Formula & Space group & System & Functional & Remark & Result \\
\hline
ferroelectric orthorhombic HfO$_2$ & - & Ti-H pair (Ti$_{\mathrm{Hf}}$–H$_{\mathrm{i}}$), spin-1 center in the -3 charge state, symmetry close to C1 & HSE06 & the electron may be partly the host's own & total spin population on the H atoms 0.02 electrons; total spin population on the Hf atoms 0.07 electrons; total spin population on the O atoms 0.22 electrons; total spin population on the Ti atoms 1.68 electrons \\
HfZrO4 & Pc & Sc on Hf's site next to interstitial H, polar orthorhombic phase, Hf and Zr in alternate (001) planes, charge +1, spin 1/2, about C1 symmetry & DD-PBE0 on HSE06 geometries & - & total spin population on the H atoms 0.00 electrons; total spin population on the Hf atoms -0.01 electrons; total spin population on the O atoms 1.04 electrons; total spin population on the Sc atoms -0.01 electrons; total spin population on the Zr atoms -0.02 electrons \\
HfSiO$_4$ & I4$_1$/amd, #141 & Y-H pair (Y$_{\mathrm{Hf}}$–H$_{\mathrm{i}}$), charge state +1, total spin 1/2, approximate point group C1 & r2SCAN on HSE06 geometries & - & total spin population on the H atoms 0.00 electrons; total spin population on the Hf atoms -0.02 electrons; total spin population on the O atoms 1.04 electrons; total spin population on the Si atoms -0.02 electrons; total spin population on the Y atoms 0.00 electrons \\
MgO & Fm-3m, #225 & Li-H pair (Li$_{\mathrm{Mg}}$–H$_{\mathrm{i}}$), defect charge -1, electron spin 1/2, point symmetry close to C_3v & r2SCAN on HSE06 geometries & this charge is never the stable one & total spin population on the H atoms 0.52 electrons; total spin population on the Li atoms 0.01 electrons; total spin population on the Mg atoms 0.02 electrons; total spin population on the O atoms 0.45 electrons \\
cubic Y2O3 & Ia-3 & vacancy of Y next to interstitial H, charge -1, spin 1/2, on the Y site with 6 O at a mean 2.28 Å, about C1 symmetry & r2SCAN on HSE06 geometries & this charge is never the stable one & total spin population on the H atoms 0.00 electrons; total spin population on the O atoms 1.03 electrons; total spin population on the Y atoms -0.03 electrons \\